Computed values

1. Ir6CoGa5 (space group Immm), (001) surface, 12.7 Å film: PBEsol density of states within about 0.2 eV of the Fermi level 0.790 states/eV per atom, spin polarisation near the Fermi level -29.10 %, largest spin moment on one atom 1.439 μB
2. L12 Ni3Fe (space group Pm-3m), Be substituting for Fe, 1 in 8: r2SCAN (remark: doubtful: it includes the strain energy of another functional's geometry) substitution energy -0.17 eV
3. SnRu (space group Pm-3m, No. 221): HSE06 (remark: doubtful: it includes the strain energy of another functional's geometry) formation energy -0.23 eV/atom
4. Ga5InP4As2 (space group Pm, No. 6), neutral Ga vacancy (site 3 of 5), 24-atom cell, chemical potentials of the pure elements: r2SCAN formation energy 3.39 eV